Computed values

Q: What does derived from AMSET without the carriers' screening of phonons (r²SCAN's bands fitted to HSE06's, with spin-orbit coupling), and from the phonons' Boltzmann equation (r²SCAN+rVV10) give for AgAs6LiSi3Sn2 (I222, no. 23) (temperature: 300)?
A: The peak figure of merit with holes at 300 K for the calculated lattice is 0.26.

Task: estimate the derived from AMSET without the carriers' screening of phonons (r²SCAN's bands fitted to HSE06's, with spin-orbit coupling), and from the phonons' Boltzmann equation (r²SCAN) result for Ag2MgSe4Sn (Pc, no. 7) (temperature: 300, bands: hse06, carriers: holes, doping: 19).
Answer: peak figure of merit with holes at 300 K for the calculated lattice 0.22

Q: What does derived from AMSET without the carriers' screening of phonons (r²SCAN's bands fitted to HSE06's, with spin-orbit coupling), and from the phonons' Boltzmann equation (r²SCAN+rVV10) give for α-SnS (Pnma) (temperature: 300)?
A: The peak figure of merit with holes at 300 K for the calculated lattice is 0.09.

Q: What does derived from AMSET without the carriers' screening of phonons (r²SCAN's bands fitted to HSE06's, with spin-orbit coupling), and from the phonons' Boltzmann equation (r²SCAN+rVV10) give for ordered In0.875Ga0.125P (F-43m, no. 216)?
A: The peak figure of merit with holes at 300 K for the calculated lattice is 0.01.

Q: What does derived from AMSET without the carriers' screening of phonons (r²SCAN's bands fitted to HSE06's, with spin-orbit coupling), and from the phonons' Boltzmann equation (r²SCAN+rVV10) give for Au3TaTe4 (P-43m, no. 215) (temperature: 300, bands: hse06, carriers: holes, doping: 19)?
A: The peak figure of merit with holes at 300 K for the calculated lattice is 0.22.

Q: What does derived from AMSET without the carriers' screening of phonons (r²SCAN's bands fitted to HSE06's, with spin-orbit coupling), and from the phonons' Boltzmann equation (r²SCAN+rVV10) give for Cu2HgSSiTe3 (Cm, no. 8)?
A: The peak figure of merit with holes at 300 K for the calculated lattice is 0.12.

Q: What does derived from AMSET without the carriers' screening of phonons (r²SCAN's bands fitted to HSE06's, with spin-orbit coupling), and from the phonons' Boltzmann equation (r²SCAN+rVV10) give for stannite-type Cu2HgSiTe4?
A: The peak figure of merit with holes at 300 K for the calculated lattice is 0.15.